{"compound": "bixbyite In₂O₃", "space_group": "Ia-3, No. 206", "system": "cobalt on the indium site (CoIn), charge 0, spin 2, on the In site with 6 O at a mean 2.18 Å, about S6 symmetry, nucleus: In with 6 O at 2.17 to 2.19 Å, 5.07 Å from the atom with the most spin, mean of 6 alike", "method": "HSE06", "¹¹⁵In nuclear quadrupole coupling constant [MHz]": 154, "asymmetry parameter η": 0.08, "atomic spin population (Voronoi partitioning) [electrons]": 0.000}